First-principles data

PBE0@PBE predicts that cubic indium germanate (under 4.5 GPa) has a calculated band gap of 3.96 eV. Experimentally, In2Ge2O7 (C2/m) at ambient pressure has a band gap of 4.43 eV.
MACE-MPA-0 (machine-learned potential) gives W2MoSi6 (C2/m) a formation energy of -0.41 eV per atom.
PBEsol predicts that In₃Cu₄ScO₈ (C2/m) has a mean electron effective mass of 0.48 electron masses.
PBEsol gives VInTl₂F₆ (Fm3̄m) a volume of 17.6 Å³ per atom.